According to PBE0-D3(BJ) on r2SCAN+rVV10 geometries, the reaction Si-CH3 + HBr → Si-Br + CH4 of one molecule with one Si-CH3 bond in amorphous SiCN:H dielectric whose H atomic fraction is 39% (represented by Si$_{36}$N$_{22}$C$_{28}$H$_{54}$) (at one 1.87 Å Si–C linkage selected for a low-energy saddle point, target Si bonded to 1 N and 3 C, leaving C to 3 H and 1 Si, with Si–C–X angles of 111°, 111° and 112°) (remark: not checked against measurements; the glass is a bond-switching model) has a pre-reaction complex (PRC) formation energy from the free gas molecule and the empty glass host of -0.30 eV.
According to r2SCAN-D4/SMD//B3LYP-D4, the oxidation reaction between H$_{2}$O$_{2}$(aq) and the silicon-carbon bond of Si(OH)$_{3}$-CH$_{3}$ (cluster representation of a low-permittivity organosilicate) (3 additional explicit water molecules, 1 M etchant, stepwise oxidation) (remark: this method missed its lab check) has a Gibbs free energy of the reactant complex relative to the separated reactants at 25 °C of 12.2 kJ mol⁻¹, a G$_{rel}$ of the intermediate (adduct, 25 °C, separated reactants as reference) of 89.4 kJ mol⁻¹, a Gibbs energy of the second transition state relative to the separated reactants (C-O forms, Si-C breaks and O-O breaks, 25 °C) of 118.5 kJ/mol and a Gibbs free energy change from the separated reactants to the product complex at 25 °C of -320.5 kJ mol⁻¹.
At the ωB97M-V//ωB97X-D3(BJ) level, the dissociation of gaseous CrOBr⁺ into CrBr and O⁺ (remark: not checked against measurements; a ground state's spin is unsure) shows a dissociation energy at 0 K of 9.18 eV.
At the HSE06//r2SCAN+rVV10 level, fluorinated monoclinic HfO$_{2}$(001), with 7.6 bridging F per nm², after adsorbing 3.8 HF per nm² (1.05 nm² supercell) (remark: the starting surface has a lower form) shows a valence band edge of the slab, referenced to the vacuum level of -9.11 eV and a lowest empty electronic level of the slab, measured from vacuum of -3.23 eV.
According to r²SCAN, titanium aluminide (P4/mmm, No. 123) (remark: run without spin, though r2SCAN would give the crystal moments) has a bulk modulus B (uniform strain, no internal relaxation) of 121 GPa.
According to HSE06, interstitial Ru in zinc-blende ZnSe (F-43m) (remark: a lower state may be missing; this method missed its lab check on levels) has a FWHM at 300 K of the luminescence from electron capture by a centre of charge +2 of 0.37 eV.
According to RPBE//rev-vdW-DF2, dissociation of adsorbed SiFI3 into SiFI2* and I* on Si-terminated TaSi2(10-12) has an apparent activation barrier, referenced to the gas-phase reactant of 0.60 eV.
At the r²SCAN level, an O atom (bonded to 2 Ga and 1 Zn; 3.25 Å from the defect) at an O vacancy holding one H (charge -1; as H on metal; the missing O was bonded to 1 In, 1 Ga and 2 Zn; nearest metals Ga at 1.2 Å, Ga at 1.7 Å, Ga at 2.8 Å, Zn at 3.0 Å and In at 3.3 Å) in a-InGaZnO$_{4}$ cooled at a rate of 3 × 10¹² K/s (remark: such values missed their lab check; a learned potential made the glass; it may ionize in a larger cell; metals trap two of the electrons, and in HSE06 such forms are almost never as stable as charge +1) shows a C_Q (e²qQ/h) of ¹⁷O of 5.12 MHz and an asymmetry η$_{Q}$ of the quadrupole coupling tensor of 0.48.